With transition-state theory on optB88-vdW//r2SCAN+rVV10, we obtain for the reaction tBuCOOH → C5H10O2(CH3)* (in which the surface's Si-C bond parts, with what it took from the surface in brackets; tBuCOOH = pivalic acid) on methylated amorphous SiO2 (a model of SiOCH), with 2.8 Si-CH3 and 1.4 OH per nm² (1.45 nm² cell, gas at 10 Pa) (remark: r2SCAN+rVV10 missed its lab check on sticking probabilities; one patch of a glass that a learned potential made; the slab may have a lower form; with estimated vibrations) a log10 of the site-normalized net reaction rate in s⁻¹ at 150 °C, with competing channels neglected of -30.2, a log10 of the site-normalized net reaction rate in s⁻¹ at 250 °C, with competing channels neglected of -24.7, a log10 of the site-normalized net reaction rate in s⁻¹ at 350 °C, with competing channels neglected of -21.0 and a log10 of the site-normalized net reaction rate in s⁻¹ at 450 °C, with competing channels neglected of -18.3.
With transition-state theory on rev-vdW-DF2//r2SCAN+rVV10, we obtain for the reaction N-H* + HfCl4 → N-HfCl3* + HCl at a full inhibitor layer of acetic acid (bound by AcOH + NH2* → C2H3O2* + NH3; 4.3 per nm²) on amorphous Si3N4 with surface densities of 4.3 NH2 and 4.3 NH per nm² (1.16 nm² cell, gas at 10 Pa) (remark: not checked against measurements; its edge-sharing tetrahedra may be unusually reactive; one patch of a glass that a learned potential made; the slab has a lower form; with estimated vibrations) a log10 of the site-normalized net reaction rate in s⁻¹ at 150 °C, with competing channels neglected of -11.9, a log10 of the site-normalized net reaction rate in s⁻¹ at 250 °C, with competing channels neglected of -7.1 and a log10 of the site-normalized net reaction rate in s⁻¹ at 350 °C, with competing channels neglected of -5.3.
With transition-state theory on r2SCAN+rVV10, we obtain for the reaction [CHO2]* + Ru(tmm)(CO)3 → [CHO2]Ru(tmm)(CO)2* + CO (Ru(tmm)(CO)3 = tricarbonyl(trimethylenemethane)ruthenium) at a full inhibitor layer of HCOOH (bound by HCOOH → CHO2* + ½ H2; 7.6 per nm²), less one molecule per cell, on pristine Ru(0001) (1.57 nm² cell, gas at 10 Pa) (remark: not checked against measurements; from a constrained structure, not a true saddle; the final products' energy is unknown; with estimated vibrations) a log10 of the site-normalized net reaction rate in s⁻¹ at 150 °C, with competing channels neglected of -23.6, a log10 of the site-normalized net reaction rate in s⁻¹ at 250 °C, with competing channels neglected of -19.4 and a log10 of the site-normalized net reaction rate in s⁻¹ at 350 °C, with competing channels neglected of -16.4.